Crystal; Space group; Method; Result
CaTi4S8; R-3m; r²SCAN; "worst-axis ρ_0λ 256 ×10⁻¹⁶ Ω m²; charge-current spin polarization P_j 13 %"
Sr2Ag4AuZn3; P-4m2; r²SCAN; worst-axis ρ_0λ 18.4 ×10⁻¹⁶ Ω m²